Calculated properties

Task: estimate the r2SCAN with HSE06 band edges result for P on In's site in In3AlP4 in P-43m.
Answer: number of unpaired electrons (q = +2) 0.00, number of unpaired electrons (q = +1) 1, number of unpaired electrons (q = 0) 0.00 and number of unpaired electrons (q = -1) 1

Q: What does r2SCAN+rVV10 with HSE06 band edges give for a Va_{Te} center in Ag2SnTeS2 in Imm2, orthorhombic?
A: The number of unpaired electrons (q = 0) is 0.00 and the number of unpaired electrons (q = -1) is 1.

Task: estimate the r2SCAN with HSE06 band edges result for a Co_{Zn} center in CuZn2AlSe4 in I-42m, tetragonal.
Answer: number of unpaired electrons (q = 0) 3 and number of unpaired electrons (q = -1) 2

Task: estimate the r2SCAN with HSE06 band edges result for a F_{O} center in fergusonite LuNbO4 (8f site at (0.17, 0.29, 0.66)) (remark: further charges may be stable).
Answer: number of unpaired electrons (q = +1) 0.00 and number of unpaired electrons (q = 0) 1

Q: What does r2SCAN with HSE06 band edges give for a Va_{Sb} center in half-Heusler DyPtSb (remark: further charges may be stable)?
A: The number of unpaired electrons (q = +1) is 0.00 and the number of unpaired electrons (q = 0) is 1.

Q: What does r2SCAN+rVV10 with HSE06 band edges give for a Ce_{Hg} center in ordered Mg0.25Hg0.75S in P-43m, cubic (remark: further charges may be stable)?
A: The number of unpaired electrons (q = +2) is 0.00 and the number of unpaired electrons (q = +1) is 1.

Q: What does r2SCAN with HSE06 band edges give for F on Se's site in CaMgSe2 in R-3m?
A: The number of unpaired electrons (q = +1) is 0.00, the number of unpaired electrons (q = 0) is 1 and the number of unpaired electrons (q = -1) is 0.00.

Task: estimate the r2SCAN with HSE06 band edges result for La on Ca's site in CaZrSi2O7 in C2 (remark: further charges may be stable).
Answer: number of unpaired electrons (q = +1) 0.00 and number of unpaired electrons (q = 0) 1